Crystal  Space group  System  Functional  Remark  top zone-centre optical mode [cm⁻¹]
cesium hydrosulfide  P2_1/m, monoclinic  in the unit cell of RbHS  PBEsol  without LO-TO splitting  2569
Ga2AlP3  P3m1, trigonal  -  r2SCAN  without LO-TO splitting  469